Simulation summary

Within PBE, the (110) surface of Heusler Ni2MnSn (space group Fm-3m) (6.4 Å film) is found to have a magnetic moment per atom of 1.1 μB per atom.

Cl substituting for Se (site 1 of 2) in Cd3SeTe2 (space group P3m1) (1 in 6) was studied in PBEsol, where its cell length a equals 4.526 Å, its cell length c equals 21.98 Å, its avg. dopant–NN distance (4 neighbors) equals 2.837 Å and its ΔV_atom/V_atom equals 1.020 %.